formula	case	theory	remark	result
ZnTe:Al (F-43m, N_Al = 2.8×10²⁰ cm⁻³, 1.56% of Zn sites)	neutral dopants in a periodic supercell, lattice constants fixed at the undoped r2SCAN+rVV10 values, without SOC	LAK on r²SCAN geometries	the same calculation in HSE06 missed its lab check	calculated change in the band gap (undoped host with as many electrons in jellium) -0.003 eV
α-cristobalite SiO2(101) with a single-silanol density of 4.9 nm⁻²	reaction O-Al(iBu)2* + H2O → O-Al(iBu)(OH)* + isobutane (co-reactant's ligand exchange; following O-H* + Al(iBu)3 → O-Al(iBu)2* + isobutane; the grafted Al is bonded to one O and one OH of the surface), 1.63 nm² supercell	r²SCAN+rVV10	-	zero-point correction to the activation barrier (from the adsorbed state) -0.13 eV; zero-point correction to the transition-state energy (relative to the separated reactants) -0.02 eV; zero-point correction to the reaction energy (from the separated reactants to the separated products) 0.10 eV
In-Zn-O in the amorphous phase (In:Zn at. ratio 2:1)	In atom (with a share of the trapped electrons; neighbours O at 2.15, 2.25, 2.31 and 2.31 Å; nearest metal In at 2.77 Å; 2.65 Å from the defect) at interstitial H (charge -1; as a hydroxyl; nearest metals In at 2.5 Å, Zn at 2.5 Å, In at 2.6 Å, In at 2.7 Å and In at 3.0 Å)	HSE06 on r²SCAN geometries	such values missed their lab check, which had only other elements; a learned potential made the glass; it may ionize in a larger cell; metals trap two of the electrons, and in HSE06 such forms are almost never as stable as charge +1; the sign means little, as η is near 1	quadrupole coupling C_Q of ¹¹⁵In 235 MHz; field-gradient asymmetry η 0.99
TS2 (Hf(OH)3-OHf(OH)3 + H3PO4, Hf–O cleavage, HfO2 cluster model, aq.)	3 further explicit waters, etchant at 1 mol/L, a path on which the metal first binds the new group; at this point: Hf-O breaks	B3LYP-D4/C-PCM	-	magnitude of the imaginary frequency 76 cm-1
bare Mo(110)	surface Mo atom (bonded to 10 Mo, and to 2 F of the adsorbate; level with the adsorbate-free surface's top heavy atom; one of 2 alike) beside reacted SF4 (split into S (on Mo) and 4 × F (on Mo)), coverage 0.89 per nm²	r²SCAN on r²SCAN+rVV10 geometries	other products may be lower	Bader charge of Mo (ground state) 0.34 e; Bader charge of Mo (with the core hole, counting its charge) -0.06 e
Zn2SnO4 (P4122) with Ce on 3.12% of the Zn sites (7.7×10²⁰ cm⁻³)	periodic array of neutral dopants, site beside 4 O, at the undoped r2SCAN lattice, no spin-orbit coupling	r²SCAN	not checked against measurements; the relaxation didn't fully converge	Fermi level above the conduction band edge (undoped host with as many electrons in rigid bands) 0.966 eV; density of states at the Fermi level (undoped host with as many electrons in rigid bands) 1.5e+21 per eV per cm³
SiMe2(NMe2)2 adsorbed on amorphous Al2O3 with 7.2 F per nm²	adsorbed without dissociation, 0.90/nm²	r²SCAN+rVV10	not checked against measurements; one small patch, and a learned potential made the glass; the surface is metastable, as it has a lower form	adsorption energy (negative if bound) -2.09 eV
free-standing (0001) film of hexagonal La2O3, space group P-3m1, 4 cation layers thick	Miller indices referred to a 3.9 × 3.9 × 6.1 Å cell, 2×2 surface cell, 1 NH3 adsorbed per 53 Å² cell on each surface	r²SCAN+rVV10	not checked against measurements	change from the bulk in the spacing between cation layers 1 and 2 (counted from the surface, mean of both faces) 0.3 %; change from the bulk in the spacing between cation layers 2 and 3 (counted from the surface, mean of both faces) 0.1 %